DFT results

manganese(II) selenate [Cmcm, #63] / RPBE (remark: not the ground state) / maximum spin magnetic moment on a single atom: 4.388 μ_B; vs lab value: ordered moment = 4.76 μB (α, NiSO4 type, for Mn, 5 K, neutron diffraction)
Al4P3As(11-20) surface [R3m, #160], thickness t = 3.9 Å / LDA / ionization potential: 6.09 eV
vacancy-ordered double perovskite cesium hexachlorotellurate(IV), (111) surface, thickness t = 12.1 Å / PBEsol+D3 / calculated minimum vertical band gap: 2.832 eV
MgZnSSe [P3m1, #156] / PBE / a-axis lattice constant: 4.033 Å / c-axis length: 6.640 Å / mass per unit volume: 3.563 g/cm3 / mean nearest-neighbour (NN) spacing: 2.454 Å / shortest nearest-neighbor distance: 2.434 Å